{"compound": "SiO₂", "space_group": "Pna2₁", "method": "SevenNet-0 (machine-learned potential)", "Hill shear modulus [GPa]": 33.49, "aggregate Young's modulus Y (VRH) [GPa]": 64.30, "Voigt-Reuss-Hill Poisson ratio ν_VRH": -0.040, "polycrystalline longitudinal sound velocity [km/s]": 5.500, "speed of sound (shear waves, polycrystal) [km/s]": 3.963, "Debye temperature from elastic constants [K]": 510.6, "experiment": "SiO2 (amorphous): shear modulus 32 GPa (293 K), transverse speed of sound 3764 m/s (293 K), Debye temperature 494 K (from elastic constants, calculated from average sound velocity); SiO2 (amorphous, vitreous): Young's modulus 73 GPa (298 K), Poisson's ratio 0.17 (298 K); SiO2 (quartz, P3121): longitudinal speed of sound 5900 m/s"}
{"compound": "Ir₃RuO₈", "space_group": "R-3", "method": "MACE-MPA-0 (machine-learned potential)", "Hill shear modulus [GPa]": 118.5, "aggregate Young's modulus Y (VRH) [GPa]": 309.3, "elastic stiffness constant C11 [GPa]": 424.0, "elastic stiffness constant C12 [GPa]": 184.2, "elastic stiffness constant C13 [GPa]": 184.9, "elastic stiffness constant C33 [GPa]": 424.2}
{"compound": "diamond-cubic Ge", "method": "LAK", "Hill shear modulus [GPa]": 52.65, "aggregate Young's modulus Y (VRH) [GPa]": 123.6, "elastic stiffness constant C11 [GPa]": 115.9, "elastic stiffness constant C12 [GPa]": 36.63, "elastic stiffness constant C44 [GPa]": 63.68, "experiment": "shear modulus 56.4 GPa (isotropic-solid value), Young's modulus 131.6 GPa (isotropic aggregate from single-crystal data), C11 128.9 GPa (single crystal, 298 K), C12 48.3 GPa (diamond, 300 K), C44 67.1 GPa (single crystal, 298 K)"}
{"compound": "Ge₇C", "space_group": "P3m1", "method": "DFT (PBE)", "Hill shear modulus [GPa]": 46.37, "aggregate Young's modulus Y (VRH) [GPa]": 113.5, "elastic stiffness constant C11 [GPa]": 128.2, "elastic stiffness constant C12 [GPa]": 45.20, "elastic stiffness constant C13 [GPa]": 25.07, "elastic stiffness constant C33 [GPa]": 171.2}
{"compound": "Nb₅O₁₂", "space_group": "C2", "method": "MACE-MPA-0 (machine-learned potential)", "remark": "doubtful: it relaxed to a cell whose proportions differ from the given one's by over 8%", "Hill shear modulus [GPa]": 18.50, "aggregate Young's modulus Y (VRH) [GPa]": 44.27}
{"compound": "Rb₂SeBr₆", "space_group": "Fm-3m", "method": "PET-OMAD-S (machine-learned potential)", "Hill shear modulus [GPa]": 6.99, "aggregate Young's modulus Y (VRH) [GPa]": 17.71, "elastic stiffness constant C11 [GPa]": 19.28, "elastic stiffness constant C12 [GPa]": 9.31, "elastic stiffness constant C44 [GPa]": 8.77, "Voigt-Reuss-Hill Poisson ratio ν_VRH": 0.266}
{"compound": "Ga₄Te₂SeS", "space_group": "P3m1", "method": "PET-OMAD-S+D3(BJ) (machine-learned potential)", "Hill shear modulus [GPa]": 20.59, "aggregate Young's modulus Y (VRH) [GPa]": 52.11, "elastic stiffness constant C11 [GPa]": 84.63, "elastic stiffness constant C12 [GPa]": 25.51, "elastic stiffness constant C13 [GPa]": 16.14, "elastic stiffness constant C33 [GPa]": 57.06}
{"compound": "Mn₄Pt₄CoFe₃", "space_group": "Pmm2", "method": "PET-OMat-S (machine-learned potential)", "Hill shear modulus [GPa]": 86.64, "aggregate Young's modulus Y (VRH) [GPa]": 218.8, "Voigt-Reuss-Hill Poisson ratio ν_VRH": 0.263, "polycrystalline longitudinal sound velocity [km/s]": 4.597, "speed of sound (shear waves, polycrystal) [km/s]": 2.608, "Debye temperature from elastic constants [K]": 364.2}
{"compound": "SnZnPSb", "space_group": "Pmm2", "method": "MACE-MPA-0 (machine-learned potential)", "Hill shear modulus [GPa]": 19.78, "aggregate Young's modulus Y (VRH) [GPa]": 52.94, "Voigt-Reuss-Hill Poisson ratio ν_VRH": 0.338, "polycrystalline longitudinal sound velocity [km/s]": 3.990, "speed of sound (shear waves, polycrystal) [km/s]": 1.972, "Debye temperature from elastic constants [K]": 218.4}
{"compound": "Ba₂Pd₄PBi₃", "space_group": "P4mm", "method": "PET-OMat-S (machine-learned potential)", "Hill shear modulus [GPa]": 20.00, "aggregate Young's modulus Y (VRH) [GPa]": 52.81, "elastic stiffness constant C11 [GPa]": 92.70, "elastic stiffness constant C12 [GPa]": 21.43, "elastic stiffness constant C13 [GPa]": 39.87, "elastic stiffness constant C33 [GPa]": 57.50}
{"compound": "AlInY₆N₈", "space_group": "P-42m", "method": "PET-OMAD-S (machine-learned potential)", "Hill shear modulus [GPa]": 32.95, "aggregate Young's modulus Y (VRH) [GPa]": 90.69, "elastic stiffness constant C11 [GPa]": 161.2, "elastic stiffness constant C12 [GPa]": 105.0, "elastic stiffness constant C13 [GPa]": 110.1, "elastic stiffness constant C33 [GPa]": 132.1}
{"compound": "Zn₆MgO₇", "space_group": "C2/m", "method": "MACE-MPA-0 (machine-learned potential)", "Hill shear modulus [GPa]": 69.66, "aggregate Young's modulus Y (VRH) [GPa]": 184.7, "Voigt-Reuss-Hill Poisson ratio ν_VRH": 0.325, "polycrystalline longitudinal sound velocity [km/s]": 6.589, "speed of sound (shear waves, polycrystal) [km/s]": 3.352, "Debye temperature from elastic constants [K]": 517.2}
{"compound": "Al₄PAs₂Sb", "space_group": "Pmm2", "method": "PET-OMat-S (machine-learned potential)", "Hill shear modulus [GPa]": 37.93, "aggregate Young's modulus Y (VRH) [GPa]": 95.21, "Voigt-Reuss-Hill Poisson ratio ν_VRH": 0.255, "estimated Vickers hardness (empirical correlation) [GPa]": 5.727, "polycrystalline longitudinal sound velocity [km/s]": 5.737, "speed of sound (shear waves, polycrystal) [km/s]": 3.289}
{"compound": "CuAu-ordered In₀.₅Ga₀.₅Sb", "space_group": "P-4m2", "method": "SevenNet-0 (machine-learned potential)", "Hill shear modulus [GPa]": 13.03, "aggregate Young's modulus Y (VRH) [GPa]": 34.98, "elastic stiffness constant C11 [GPa]": 52.39, "elastic stiffness constant C12 [GPa]": 25.42, "elastic stiffness constant C13 [GPa]": 30.78, "elastic stiffness constant C33 [GPa]": 53.32}
{"compound": "TiHfSr₂O₆", "space_group": "Amm2", "method": "MACE-MPA-0 (machine-learned potential)", "Hill shear modulus [GPa]": 78.70, "aggregate Young's modulus Y (VRH) [GPa]": 197.5, "Voigt-Reuss-Hill Poisson ratio ν_VRH": 0.255, "polycrystalline longitudinal sound velocity [km/s]": 6.236, "speed of sound (shear waves, polycrystal) [km/s]": 3.577, "Debye temperature from elastic constants [K]": 497.6}
{"compound": "Hf4ZrC4N", "space_group": "R3m", "method": "MACE-MPA-0 (machine-learned potential)", "Hill shear modulus [GPa]": 194.1, "aggregate Young's modulus Y (VRH) [GPa]": 473.0, "elastic stiffness constant C11 [GPa]": 541.3, "elastic stiffness constant C12 [GPa]": 152.8, "elastic stiffness constant C13 [GPa]": 152.9, "elastic stiffness constant C33 [GPa]": 518.6}